Si4GeC3 (P-43m) was studied in vdW-DF-cx (remark: doubtful: it includes the strain energy of another functional's geometry), where its energy of mixing ΔE_mix (reference states: SiGe and SiC, both in space group F-43m) equals 383.7 meV/atom.
Si2GeC (P-4m2) was studied in SevenNet-l3i5 (machine-learned potential) (remark: doubtful: the cell and its end members may not have kept one structure), where its energy of mixing ΔE_mix (reference states: SiGe and SiC, both in space group F-43m) equals 250.8 meV/atom.